Relaxed structures from a DFT study of a Si dangling bond (backed by three Si) near the interface of SiO2 on Si(001)

They can include metastable forms and reference structures, such as a clean host or a free molecule. Learned potentials proposed many of the starting structures, and made any amorphous part.

A reaction's end (H6O86Si166, charge +1, net moment 1 μB), relaxed in r2SCAN:
258
Lattice="12.1738 0 0 0 12.1738 0 -0.3008 0.1299 29.8115" pbc="T T T"
O 5.986 6.07 0.102
Si 9.383 11.245 0.088
O 3.821 1.413 0.184
H 2.583 4.519 0.154
Si 2.466 8.968 0.394
Si 2.282 0.911 0.53
O 10.44 10.086 0.465
Si 11.742 7.678 0.631
Si 7.136 10.567 0.608
Si 5.313 1.908 0.673
Si 7.507 6.63 0.661
Si 11.944 3.897 0.758
Si 4.582 5.601 0.801
Si 9.581 3.283 0.869
O 9.902 0.305 0.984
Si 2.341 10.983 1.686
Si 6.135 0.075 1.911
Si 3.523 7.388 1.854
Si 7.227 8.597 1.921
Si 10.925 9.437 1.916
Si 1.16 2.422 1.953
Si 8.447 4.97 2.017
Si 12.13 5.863 1.976
Si 4.862 3.694 2.1
Si 9.69 1.392 2.192
Si 4.198 11.56 3.143
Si 0.528 10.421 3.161
Si 2.94 3.14 3.337
Si 1.775 6.641 3.275
Si 5.365 8.017 3.252
Si 9.061 9.099 3.326
Si 7.829 0.696 3.417
Si 11.596 1.791 3.441
Si 6.69 4.293 3.418
Si 10.27 5.556 3.383
Si 1.139 8.56 4.548
Si 3.57 1.211 4.57
Si 6.016 6.181 4.65
Si 4.771 9.811 4.635
Si 10.895 3.683 4.691
Si 2.383 4.922 4.736
Si 8.46 10.969 4.662
Si -0.03 12.114 4.719
Si 7.231 2.477 4.788
Si 9.669 7.35 4.756
Si 1.794 0.612 6.021
Si 5.355 1.837 6.024
Si 4.223 5.532 6.047
Si 11.536 7.974 6.021
Si 2.947 9.159 5.976
Si 6.617 10.375 6.013
Si 10.276 11.563 6.044
Si 9.086 3.075 6.081
Si 0.534 4.307 6.053
Si 7.823 6.739 6.064
Si 9.684 1.23 7.402
Si 1.157 2.456 7.373
Si 4.793 3.677 7.387
Si 8.445 4.904 7.417
Si -0.06 6.139 7.395
Si 3.582 7.358 7.383
Si 7.221 8.564 7.412
Si 10.892 9.761 7.418
Si 2.371 10.968 7.385
Si 6.002 12.197 7.384
Si 7.837 0.64 8.739
Si 11.507 1.859 8.749
Si 2.97 3.08 8.744
Si 6.615 4.274 8.763
Si 10.283 5.524 8.754
Si 1.766 6.728 8.751
Si 5.403 7.943 8.771
Si 9.056 9.148 8.775
Si 0.542 10.396 8.76
Si 4.186 11.576 8.751
Si -0.065 0.053 10.122
Si 3.572 1.247 10.097
Si 7.243 2.46 10.12
Si 10.907 3.694 10.112
Si 2.382 4.901 10.117
Si 5.997 6.096 10.136
Si 9.647 7.307 10.14
Si 1.133 8.55 10.097
Si 4.795 9.768 10.122
Si 8.445 10.998 10.106
Si 2.957 9.138 11.448
Si 1.755 0.661 11.486
Si 5.401 1.846 11.453
Si 9.071 3.105 11.473
Si 0.576 4.279 11.478
Si 4.179 5.497 11.526
Si 7.823 6.682 11.514
Si 11.487 7.927 11.463
Si 6.619 10.397 11.469
Si 10.267 11.626 11.462
Si 9.685 1.297 12.828
Si -0.028 6.103 12.818
Si 7.193 8.549 12.797
Si 10.837 9.766 12.775
Si 2.339 10.961 12.775
Si 6.002 12.223 12.837
Si 1.193 2.484 12.896
Si 4.814 3.639 12.856
Si 8.45 4.867 12.925
Si 3.538 7.348 12.862
Si 8.995 9.199 14.13
Si 0.506 10.323 14.095
Si 4.145 11.551 14.142
Si 7.834 0.748 14.17
Si 11.502 1.901 14.215
Si 10.359 5.515 14.195
Si 5.378 7.979 14.178
Si 3.056 3.01 14.293
Si 6.583 4.227 14.289
Si 1.742 6.696 14.26
Si 9.722 7.404 15.45
Si 8.371 11.066 15.448
Si -0.096 12.152 15.422
Si 5.978 6.163 15.505
Si 3.594 1.1 15.637
Si 10.925 3.71 15.638
Si 2.508 4.887 15.61
Si 1.054 8.546 15.568
Si 4.775 9.781 15.564
Si 7.155 2.393 15.759
Si 7.945 6.592 16.669
Si 10.284 11.444 16.73
Si 1.776 0.101 16.816
Si 2.83 9.35 16.837
Si 6.441 10.928 16.791
Si 8.896 3.554 16.898
Si 0.68 4.321 16.929
Si 11.254 8.468 16.899
Si 5.542 1.052 17.009
Si 4.305 5.566 17.032
O 8.3 5.066 17.147
O 10.738 9.964 17.268
O 2.326 10.822 17.339
O 0.394 5.785 17.585
H 4.799 4.341 17.731
H 10.041 0.162 17.896
O 7.84 7.622 17.931
O 1.254 0.768 18.207
O 1.027 3.358 18.204
O 3.058 8.416 18.181
O 6.879 10.157 18.188
O 9.249 3.105 18.437
O 11.355 7.851 18.409
Si 4.132 7.29 18.674
Si 11.721 6.347 18.839
Si 7.015 8.674 18.83
O 10.381 5.476 19.004
O 5.524 8.071 18.982
Si 1.574 2.097 19.051
Si 4.603 1.363 19.206
O 3.186 2.195 19.239
Si 9.675 4.156 19.605
O 4.339 12.036 19.813
O 5.6 2.17 20.202
O 0.453 6.324 20.16
O 3.704 6.706 20.156
O 7.807 8.816 20.228
O 8.394 4.645 20.434
O 0.78 1.978 20.459
O 10.758 3.429 20.523
H 2.147 11.002 20.584
O 6.056 5.72 20.808
O 10.574 0.878 21.137
O 7.979 1.476 21.054
H 2.411 7.992 21.105
O 8.698 11.151 21.138
Si 3.469 11.405 21.053
Si 11.53 2.197 21.191
Si 4.697 6.357 21.411
Si 6.541 2.046 21.51
Si 7.266 4.931 21.527
Si 8.117 9.698 21.545
Si 9.089 0.454 21.638
Si 0.564 6.919 21.651
O 4.227 10.126 21.698
O 1.729 8.027 21.784
O 6.732 3.526 22.138
O 11.334 7.599 22.056
O 3.333 0.377 22.197
O 5.058 7.707 22.212
O 4.019 5.256 22.383
O 6.736 9.81 22.372
O 9.22 9.026 22.496
O 5.847 1.096 22.637
O 0.824 5.638 22.614
Si 5.237 9.263 22.603
O 11.776 2.636 22.732
O 7.777 5.85 22.763
Si 4.322 1.15 23.206
O 3.874 2.7 23.217
O 9.971 4.571 23.197
Si 10.405 8.219 23.204
O 8.991 0.572 23.254
Si 3.877 4.244 23.635
Si 8.958 5.653 23.85
Si 10.999 3.508 23.851
O 9.744 7.037 24.106
Si 1.074 5.312 24.163
O 11.301 9.137 24.204
O 4.949 9.407 24.204
O 11.259 0.22 24.44
O 2.472 4.548 24.377
Si 9.821 0.944 24.577
O 4.23 0.446 24.673
O -0.087 4.328 24.73
O 10.101 2.525 24.764
O 5.029 4.491 24.761
O 1.669 11.997 24.937
O 1.105 6.699 24.986
O 4.754 7.033 25.206
O 8.39 5.111 25.256
Si 5.406 8.496 25.462
O 7.032 8.472 25.603
Si 0.188 12.139 25.575
Si 3.059 12.278 25.732
Si 11.155 9.374 25.805
O 9.032 0.448 25.877
Si 4.963 5.608 25.924
O 9.561 9.428 26.046
O -0.262 10.737 26.283
Si 1.087 7.402 26.432
O 2.242 8.527 26.501
O 0.266 1.284 26.56
O 11.832 8.136 26.629
Si 8.057 9.254 26.594
O 2.871 1.403 26.701
Si 7.776 5.064 26.736
O 3.272 11.018 26.72
O 6.313 5.754 26.782
O 7.44 10.738 26.809
O 4.802 8.993 26.886
O 3.755 5.223 26.951
O 7.468 3.539 27.162
Si 3.305 9.495 27.245
Si 8.267 12.082 27.167
Si 1.509 1.883 27.436
O 1.363 6.197 27.526
O 1.665 3.526 27.591
Si 2.388 4.965 27.72
O 7.265 1.018 27.767
O 8.768 5.85 27.755
O 8.19 8.455 27.994
O 9.33 11.713 28.332
Si 7.295 2.509 28.385
Si 8.766 7.143 28.765
O 3.015 9.394 28.837
O 1.268 1.193 28.88
O 5.902 2.628 29.227
H 6.042 10.475 29.182
O 8.573 2.797 29.328
O 10.287 7.418 29.314
O 2.946 5.05 29.367
O 0.686 8.444 29.806

A reaction's end (H6O86Si166, charge +1, net moment 1 μB), relaxed in HSE06:
258
Lattice="12.1738 0 0 0 12.1738 0 -0.3008 0.1299 29.8115" pbc="T T T"
O 0.971 8.329 0.041
O 5.982 6.08 0.136
Si 9.378 11.264 0.127
O 3.825 1.383 0.263
Si 2.466 8.954 0.411
O 10.432 10.107 0.512
Si 2.272 0.931 0.562
Si 4.491 5.561 0.639
Si 11.727 7.682 0.65
Si 7.135 10.575 0.648
Si 5.307 1.921 0.716
Si 7.471 6.627 0.689
Si 11.909 3.915 0.763
Si 9.562 3.295 0.925
O 9.881 0.321 1.03
Si 2.332 10.985 1.711
Si 3.526 7.346 1.842
Si 10.913 9.439 1.947
Si 6.126 0.078 1.951
Si 1.119 2.441 1.977
Si 12.106 5.875 2.014
Si 7.211 8.598 1.953
Si 4.827 3.744 2.083
Si 8.419 4.978 2.062
Si 9.665 1.4 2.239
Si 0.526 10.415 3.182
Si 4.184 11.561 3.163
Si 2.929 3.145 3.328
Si 1.773 6.646 3.273
Si 5.332 8.014 3.253
Si 9.046 9.093 3.349
Si 6.647 4.289 3.425
Si 10.252 5.561 3.409
Si 7.811 0.689 3.456
Si 11.586 1.784 3.467
Si 3.556 1.222 4.578
Si 1.135 8.552 4.565
Si 4.759 9.805 4.648
Si 10.881 3.681 4.711
Si 2.368 4.919 4.74
Si 5.994 6.183 4.657
Si 8.449 10.962 4.69
Si -0.043 12.11 4.74
Si 7.21 2.484 4.805
Si 9.655 7.348 4.782
Si 1.786 0.612 6.027
Si 5.336 1.839 6.033
Si 11.528 7.974 6.032
Si 2.937 9.16 5.987
Si 6.6 10.37 6.024
Si 9.068 3.077 6.091
Si 0.524 4.309 6.058
Si 4.206 5.531 6.05
Si 7.803 6.738 6.071
Si 10.266 11.559 6.06
Si 9.672 1.232 7.409
Si 1.145 2.455 7.377
Si 4.778 3.677 7.393
Si 8.43 4.906 7.423
Si -0.072 6.138 7.402
Si 3.57 7.356 7.39
Si 7.206 8.562 7.421
Si 10.883 9.758 7.43
Si 2.363 10.969 7.392
Si 5.99 12.198 7.389
Si 7.823 0.642 8.739
Si 11.495 1.862 8.748
Si 2.958 3.078 8.745
Si 6.603 4.274 8.763
Si 10.272 5.523 8.754
Si 1.756 6.727 8.752
Si 5.391 7.939 8.774
Si 9.045 9.147 8.777
Si 0.532 10.399 8.763
Si 4.174 11.579 8.753
Si -0.074 0.058 10.118
Si 3.563 1.248 10.097
Si 7.233 2.461 10.117
Si 10.897 3.695 10.109
Si 2.371 4.898 10.112
Si 5.986 6.093 10.135
Si 9.635 7.306 10.135
Si 1.124 8.55 10.091
Si 4.785 9.769 10.117
Si 8.437 11.001 10.101
Si 5.391 1.849 11.446
Si 2.946 9.139 11.44
Si 1.743 0.665 11.481
Si 9.062 3.105 11.464
Si 0.568 4.276 11.47
Si 4.17 5.492 11.517
Si 7.816 6.677 11.507
Si 11.478 7.928 11.453
Si 6.609 10.402 11.459
Si 10.257 11.633 11.453
Si 9.678 1.301 12.819
Si 4.803 3.639 12.848
Si -0.035 6.103 12.799
Si 3.531 7.345 12.842
Si 7.185 8.55 12.774
Si 10.832 9.771 12.753
Si 2.33 10.963 12.76
Si 5.997 12.228 12.823
Si 1.186 2.485 12.891
Si 8.441 4.862 12.914
Si 8.988 9.206 14.104
Si 0.495 10.325 14.082
Si 4.137 11.557 14.118
Si 7.826 0.755 14.157
Si 11.493 1.905 14.206
Si 10.357 5.508 14.177
Si 1.736 6.693 14.241
Si 5.372 7.979 14.154
Si 3.049 3.013 14.285
Si 6.577 4.224 14.276
Si 9.718 7.406 15.406
Si 8.368 11.069 15.422
Si -0.103 12.154 15.407
Si 5.973 6.165 15.476
Si 1.051 8.542 15.539
Si 4.771 9.788 15.526
Si 3.591 1.098 15.617
Si 10.923 3.714 15.631
Si 2.504 4.895 15.595
Si 7.141 2.392 15.747
Si 7.943 6.601 16.637
Si 10.279 11.435 16.712
Si 1.774 0.099 16.796
Si 2.833 9.35 16.807
Si 6.436 10.931 16.76
Si 8.884 3.561 16.879
Si 0.684 4.321 16.926
Si 11.247 8.457 16.871
Si 5.529 1.042 16.997
Si 4.309 5.572 17.007
O 8.291 5.074 17.096
O 10.739 9.953 17.225
O 2.322 10.816 17.297
O 0.4 5.771 17.602
H 4.797 4.34 17.692
H 10.035 0.138 17.886
O 7.851 7.64 17.885
O 3.082 8.414 18.136
O 6.878 10.16 18.147
O 1.266 0.76 18.189
O 1.053 3.336 18.169
O 9.212 3.115 18.417
O 11.335 7.833 18.371
Si 4.154 7.298 18.647
Si 11.701 6.34 18.836
Si 7.032 8.684 18.799
O 5.547 8.071 18.939
Si 1.585 2.085 19.039
O 10.366 5.461 18.974
Si 4.599 1.327 19.212
O 3.196 2.18 19.228
Si 9.664 4.148 19.592
O 4.305 12.011 19.813
O 3.729 6.719 20.122
O 5.627 2.106 20.187
O 0.398 6.337 20.171
O 7.837 8.834 20.184
O 0.78 1.974 20.435
O 8.405 4.644 20.442
O 10.759 3.402 20.472
H 2.121 11.002 20.621
O 6.081 5.736 20.799
O 10.587 0.87 21.136
O 7.998 1.463 21.093
H 2.408 7.958 21.074
O 8.717 11.146 21.134
Si 3.454 11.389 21.076
Si 11.533 2.192 21.175
Si 4.709 6.357 21.387
Si 6.548 2.021 21.514
Si 7.269 4.923 21.529
Si 8.12 9.698 21.523
Si 9.112 0.437 21.66
Si 0.534 6.959 21.652
O 1.705 8.063 21.72
O 4.208 10.105 21.702
O 6.716 3.515 22.101
O 11.321 7.661 22.057
O 3.349 0.357 22.219
O 5.044 7.7 22.204
O 4.008 5.233 22.303
O 6.72 9.805 22.305
O 9.19 9.023 22.502
O 5.857 1.081 22.646
O 0.796 5.699 22.629
Si 5.235 9.254 22.597
O 11.772 2.654 22.703
O 7.771 5.818 22.779
Si 4.335 1.143 23.221
O 3.897 2.689 23.179
O 9.971 4.573 23.204
Si 10.383 8.237 23.22
O 9.041 0.53 23.275
Si 3.88 4.239 23.572
Si 11.007 3.513 23.841
Si 8.956 5.644 23.865
O 9.729 7.037 24.094
Si 1.083 5.317 24.161
O 11.266 9.15 24.229
O 5 9.42 24.198
O 2.464 4.519 24.278
O 11.303 0.244 24.483
Si 9.854 0.94 24.599
O 4.242 0.464 24.696
O 10.108 2.525 24.746
O -0.079 4.327 24.712
O 5.046 4.527 24.662
O 1.147 6.669 25.025
O 1.698 12.002 24.981
O 4.806 7.057 25.164
O 8.407 5.11 25.279
Si 5.437 8.511 25.468
O 7.059 8.503 25.635
Si 0.224 12.155 25.625
Si 11.179 9.373 25.837
Si 3.087 12.284 25.773
O 9.067 0.459 25.904
Si 4.95 5.612 25.858
O 9.592 9.417 26.122
O -0.242 10.743 26.302
Si 1.126 7.374 26.471
O 2.262 8.524 26.514
O 0.319 1.304 26.598
O 11.872 8.131 26.632
Si 8.077 9.27 26.64
Si 7.758 5.071 26.747
O 6.285 5.725 26.746
O 3.303 11.013 26.742
O 2.914 1.397 26.751
O 3.69 5.22 26.771
O 7.474 10.759 26.84
O 4.813 8.99 26.888
O 7.474 3.554 27.206
Si 8.296 12.103 27.195
Si 3.318 9.487 27.259
Si 1.562 1.927 27.473
O 1.752 3.547 27.639
O 1.4 6.204 27.58
O 7.292 1.04 27.783
Si 2.486 5.003 27.809
O 8.726 5.88 27.772
O 8.172 8.477 28.046
Si 7.297 2.52 28.421
O 9.338 11.737 28.378
Si 8.739 7.154 28.798
O 1.287 1.221 28.91
O 3.01 9.391 28.853
H -0.16 4.279 29.168
H 6.037 10.489 29.225
O 5.904 2.6 29.263
O 3.168 5.174 29.276
O 8.557 2.818 29.381
O 10.263 7.42 29.351

A reaction's end (H6O86Si166, charge +1, net moment 1 μB), relaxed in HSE06:
258
Lattice="12.1738 0 0 0 12.1738 0 -0.3008 0.1299 29.8115" pbc="T T T"
O 0.972 8.334 0.026
O 5.983 6.086 0.129
Si 9.381 11.27 0.132
O 3.759 1.406 0.183
Si 2.471 8.933 0.418
O 10.456 10.128 0.505
Si 11.729 7.679 0.647
Si 7.137 10.574 0.646
Si 2.306 0.901 0.74
Si 5.271 1.92 0.684
Si 4.5 5.569 0.661
Si 7.47 6.633 0.691
Si 11.897 3.899 0.777
Si 9.537 3.3 0.921
O 9.914 0.343 1.001
Si 2.34 10.93 1.756
Si 6.106 0.084 1.921
Si 3.529 7.344 1.85
Si 10.915 9.433 1.942
Si 1.118 2.471 2.016
Si 12.119 5.864 1.992
Si 7.215 8.6 1.951
Si 4.829 3.735 2.069
Si 8.418 4.99 2.059
Si 9.667 1.405 2.228
Si 0.507 10.405 3.208
Si 4.197 11.563 3.184
Si 2.948 3.152 3.35
Si 1.772 6.642 3.276
Si 5.337 8.018 3.257
Si 9.047 9.098 3.347
Si 7.801 0.694 3.432
Si 6.648 4.283 3.419
Si 10.26 5.56 3.398
Si 11.57 1.788 3.482
Si 3.553 1.222 4.587
Si 5.996 6.18 4.649
Si 1.13 8.54 4.571
Si 10.88 3.691 4.711
Si 2.37 4.928 4.746
Si 4.762 9.799 4.657
Si 8.442 10.969 4.673
Si -0.048 12.111 4.748
Si 7.212 2.484 4.796
Si 9.659 7.349 4.773
Si 1.782 0.612 6.034
Si 5.343 1.838 6.034
Si 11.523 7.972 6.038
Si 2.934 9.157 5.991
Si 6.605 10.373 6.026
Si 9.068 3.077 6.089
Si 0.525 4.309 6.061
Si 4.211 5.536 6.053
Si 7.805 6.736 6.064
Si 10.255 11.561 6.059
Si 9.67 1.234 7.407
Si 1.145 2.459 7.379
Si 4.781 3.68 7.39
Si 8.43 4.907 7.419
Si -0.071 6.137 7.404
Si 3.572 7.356 7.392
Si 7.209 8.559 7.416
Si 10.878 9.76 7.427
Si 2.359 10.968 7.393
Si 5.99 12.198 7.39
Si 7.825 0.642 8.741
Si 11.495 1.861 8.748
Si 2.96 3.081 8.745
Si 6.603 4.276 8.763
Si 10.271 5.523 8.754
Si 1.755 6.728 8.755
Si 5.393 7.942 8.774
Si 9.043 9.145 8.778
Si 0.529 10.399 8.763
Si 4.174 11.577 8.754
Si -0.076 0.058 10.119
Si 3.562 1.249 10.094
Si 7.233 2.462 10.117
Si 10.897 3.695 10.109
Si 2.373 4.901 10.114
Si 5.988 6.095 10.135
Si 9.637 7.305 10.138
Si 1.122 8.552 10.093
Si 4.786 9.769 10.119
Si 8.435 11 10.102
Si 5.391 1.849 11.445
Si 2.947 9.14 11.439
Si 1.745 0.665 11.48
Si 9.062 3.105 11.466
Si 0.567 4.278 11.47
Si 4.17 5.497 11.518
Si 7.815 6.678 11.508
Si 11.478 7.928 11.456
Si 6.61 10.401 11.46
Si 10.257 11.63 11.454
Si 9.678 1.3 12.819
Si 4.804 3.64 12.846
Si -0.035 6.103 12.804
Si 3.53 7.349 12.847
Si 7.187 8.551 12.779
Si 10.831 9.769 12.761
Si 2.33 10.964 12.761
Si 5.996 12.228 12.824
Si 1.185 2.486 12.889
Si 8.443 4.864 12.917
Si 8.988 9.202 14.107
Si 0.499 10.325 14.081
Si 4.139 11.557 14.119
Si 7.827 0.752 14.157
Si 11.495 1.903 14.206
Si 10.355 5.511 14.178
Si 1.735 6.697 14.241
Si 5.372 7.981 14.153
Si 3.049 3.014 14.282
Si 6.575 4.225 14.275
Si 9.718 7.406 15.418
Si 8.37 11.069 15.425
Si -0.101 12.152 15.409
Si 5.974 6.167 15.478
Si 1.052 8.546 15.547
Si 4.772 9.787 15.53
Si 3.588 1.1 15.616
Si 10.922 3.713 15.629
Si 2.502 4.896 15.594
Si 7.144 2.393 15.745
Si 7.942 6.597 16.635
Si 10.281 11.433 16.712
Si 1.775 0.099 16.795
Si 2.835 9.354 16.804
Si 6.437 10.928 16.757
Si 8.885 3.561 16.876
Si 0.683 4.319 16.92
Si 11.251 8.459 16.87
Si 5.531 1.041 16.99
Si 4.306 5.573 17.002
O 8.293 5.072 17.108
O 10.736 9.953 17.236
O 2.328 10.82 17.306
O 0.4 5.767 17.604
H 4.794 4.348 17.701
H 10.039 0.141 17.884
O 7.846 7.633 17.891
O 3.082 8.422 18.142
O 1.268 0.758 18.194
O 1.053 3.338 18.172
O 6.873 10.158 18.152
O 9.218 3.114 18.417
O 11.343 7.837 18.376
Si 4.15 7.3 18.64
Si 11.704 6.343 18.832
Si 7.028 8.681 18.795
Si 1.587 2.087 19.035
O 10.368 5.467 18.988
O 5.543 8.068 18.956
Si 4.603 1.331 19.203
O 3.196 2.179 19.239
Si 9.663 4.151 19.587
O 4.317 12.018 19.825
O 3.721 6.72 20.122
O 5.627 2.112 20.189
O 0.404 6.336 20.171
O 7.832 8.832 20.186
O 0.781 1.979 20.437
O 8.404 4.642 20.443
O 10.748 3.404 20.484
H 2.125 11.006 20.623
O 6.076 5.735 20.8
O 10.59 0.866 21.142
O 8.005 1.475 21.098
H 2.401 7.964 21.073
O 8.704 11.152 21.136
Si 3.461 11.388 21.072
Si 11.532 2.194 21.169
Si 4.702 6.357 21.378
Si 6.551 2.03 21.509
Si 7.267 4.926 21.524
Si 8.116 9.697 21.518
Si 0.537 6.952 21.649
Si 9.112 0.44 21.654
O 1.715 8.047 21.739
O 4.21 10.101 21.702
O 6.715 3.521 22.108
O 11.327 7.656 22.063
O 3.354 0.342 22.236
O 5.04 7.691 22.214
O 4.003 5.231 22.3
O 6.723 9.795 22.317
O 9.198 9.035 22.496
O 5.866 1.087 22.648
O 0.788 5.69 22.632
Si 5.235 9.247 22.593
O 11.767 2.652 22.705
O 7.771 5.824 22.776
Si 4.345 1.141 23.215
O 3.894 2.683 23.192
O 9.976 4.588 23.212
Si 10.383 8.241 23.212
O 9.043 0.529 23.275
Si 3.881 4.239 23.566
Si 11.006 3.518 23.836
Si 8.951 5.655 23.864
O 9.724 7.05 24.098
Si 1.084 5.31 24.158
O 11.269 9.156 24.226
O 4.993 9.416 24.197
O 2.466 4.513 24.283
O 11.309 0.269 24.488
Si 9.846 0.951 24.594
O 4.257 0.468 24.704
O -0.07 4.312 24.72
O 5.043 4.529 24.663
O 10.107 2.534 24.75
O 1.145 6.661 25.028
O 1.704 12.043 24.981
O 4.787 7.058 25.187
O 8.398 5.121 25.278
Si 5.433 8.511 25.466
O 7.056 8.502 25.634
Si 0.224 12.141 25.608
Si 11.175 9.364 25.832
Si 3.107 12.27 25.764
O 9.083 0.459 25.909
Si 4.944 5.606 25.862
O 9.594 9.424 26.123
O -0.233 10.741 26.3
Si 1.123 7.368 26.47
O 2.266 8.511 26.522
O 11.875 8.132 26.631
Si 8.077 9.265 26.638
O 0.323 1.272 26.655
Si 7.753 5.071 26.747
O 3.277 11.01 26.745
O 2.935 1.388 26.77
O 3.681 5.19 26.772
O 6.276 5.719 26.753
O 7.481 10.759 26.837
O 4.815 9.007 26.886
O 7.47 3.549 27.193
Si 8.299 12.103 27.195
Si 3.318 9.479 27.268
Si 1.593 1.968 27.406
O 1.39 6.195 27.581
O 1.746 3.539 27.7
O 7.287 1.036 27.771
Si 2.495 5.025 27.833
O 8.721 5.876 27.773
O 8.174 8.473 28.039
Si 7.273 2.517 28.408
O 9.35 11.75 28.376
H 0.356 0.751 28.849
Si 8.739 7.152 28.802
O 1.234 1.154 28.922
O 3.009 9.401 28.857
O 5.858 2.587 29.217
H 6.073 10.486 29.202
O 3.169 5.185 29.288
O 10.267 7.424 29.338
O 8.518 2.814 29.385
